r²SCAN predicts that Pd$_4$Cu$_5$Ge in No. 2 has a nearest neighbours (Pd–Ge) of 2.48 Å and a nearest neighbours (Cu–Cu) of 2.56 Å.

r²SCAN gives Ca$_2$Pd$_3$Si$_5$ in No. 72 a nearest neighbours (Pd–Si) of 2.41 Å and a nearest neighbours (Ca–Si) of 3.08 Å.

r²SCAN predicts that Y$_5$MgSe$_6$ in No. 12 has a nearest neighbours (Mg–Se) of 2.73 Å and a nearest neighbours (Y–Se) of 2.85 Å.

r²SCAN predicts that Na2ZnSi2O6 in C2/c has a nearest neighbours (Si–O) of 1.61 Å, a nearest neighbours (Zn–O) of 1.94 Å and a nearest neighbours (Na–O) of 2.27 Å.

r²SCAN predicts that Zn$_2$In$_2$Bi in No. 127 has a nearest neighbours (Zn–Zn) of 2.51 Å, a nearest neighbours (Zn–Bi) of 2.99 Å and a nearest neighbours (Zn–In) of 2.99 Å.

r2SCAN+rVV10 gives Li(O2)4 in P2/m a nearest neighbours (O–O) of 1.20 Å and a nearest neighbours (Li–O) of 2.06 Å.

r2SCAN+rVV10 gives Rb$_4$K$_5$As$_3$ in No. 12 a nearest neighbours (K–As) of 3.03 Å, a nearest neighbours (Rb–K) of 3.34 Å and a nearest neighbours (Rb–As) of 3.55 Å.

r²SCAN predicts that MnPd2Cu in I4/mmm has a nearest neighbours (Mn–Pd) of 2.66 Å and a nearest neighbours (Pd–Cu) of 2.66 Å.